{"compound": "α-cristobalite SiO2(101) with 4.9 single silanols per nm²", "system": "band of the O-H stretch of weakly hydrogen-bonded OH bonded to Si (the higher in wavenumber of 2 such; 3 modes per cell) at the reacting site before the step O-H* + Si(nPr)(OMe)3 → O-Si(nPr)(OMe)2* + MeOH, 1.6 nm² cell", "method": "rev-vdW-DF2", "remark": "such values missed their lab check in r2SCAN+rVV10", "harmonic wavenumber (intensity-weighted mean) [cm-1]": 3622}